Computed values

DFT (r2SCAN) gives AgF₆NaPt (space group P-31c, No. 163) a valence-band separation Ev1 − Ev2 of 0.00 eV.
r2SCAN+rVV10 predicts that BiBr₆CuFr₂ (space group Fm-3m, No. 225) has a valence-band separation Ev1 − Ev2 of 0.25 eV.
DFT (r2SCAN) predicts that InO₆TaTi (space group P-31c, No. 163) has a valence-band separation Ev1 − Ev2 of 0.00 eV.
DFT (r2SCAN) predicts that PbAuO2 (space group P-1) has a valence-band separation Ev1 − Ev2 of 0.78 eV.
DFT (r2SCAN) predicts that Ba₂ClInO₃ (space group P4/nmm, No. 129) has a valence-band separation Ev1 − Ev2 of 0.00 eV.
DFT (r2SCAN) gives WN₂ (tungsten dinitride) (space group Fd-3m, No. 227) a valence-band separation Ev1 − Ev2 of 0.00 eV.
r2SCAN+rVV10 predicts that C10H13NO6 (space group P1) has a valence-band separation Ev1 − Ev2 of 0.02 eV.
r2SCAN+rVV10 predicts that MgCl₂·12H₂O (space group P2₁/c, No. 14) has a valence-band separation Ev1 − Ev2 of 0.00 eV.
r2SCAN+rVV10 gives CuPrSrTe₃ (space group Cmcm, No. 63) a valence-band separation Ev1 − Ev2 of 0.00 eV.
r2SCAN+rVV10 predicts that Cs₂O₅Rb₂Sb₂ (space group Cm, No. 8) has a valence-band separation Ev1 − Ev2 of 0.38 eV.
DFT (r2SCAN) predicts that Ga₂O₇PbSb₂ (space group R32, No. 155) has a valence-band separation Ev1 − Ev2 of 0.88 eV.
DFT (r2SCAN) predicts that Ba₃IrO₆Tl (space group R-3c, No. 167) has a valence-band separation Ev1 − Ev2 of 0.00 eV.
DFT (r2SCAN) gives O₈SiSrV₂ (space group P-3, No. 147) a valence-band separation Ev1 − Ev2 of 0.18 eV.
DFT (r2SCAN) gives CuLi₃S₂ (space group Ibam, No. 72) a valence-band separation Ev1 − Ev2 of 0.36 eV.
DFT (r2SCAN) predicts that Ba2PO3N (space group Pnma) has a valence-band separation Ev1 − Ev2 of 0.00 eV.
r2SCAN+rVV10 gives Cs6K3GaSb4 (space group P63/mmc) a valence-band separation Ev1 − Ev2 of 0.00 eV.